First-principles data

| formula | case | functional | remark | solute-induced increase in specific grain boundary resistance [fΩ m²] | RA product [fΩ m²] | average electron reflection coefficient [%] | Landauer conductance per unit area [×10¹⁵ S/m²] |
|---|---|---|---|---|---|---|---|
| Σ19 (116)[1-10] symmetric tilt bicrystal of bcc Mo with S at the grain boundary | interstitial, 1.63 solute atoms per nm² | LAK + Landauer transport | the same calculation in r2SCAN missed its lab check on pure metals' clean boundaries; may not be converged | 0.079 | 0.976 | 53.7 | 0.5506 |
| Mn-on-Ni substitutional defect at a CsCl-type NiAl Σ5 (310)[001] symmetric tilt CSL boundary | 1.29 solute atoms per nm² | PBEsol + Landauer transport | the same calculation in r2SCAN missed its lab check on pure metals' clean boundaries; what a magnetic solute adds depends strongly on the functional; may not be converged | 0.175 | 0.731 | 42.4 | 0.5800 |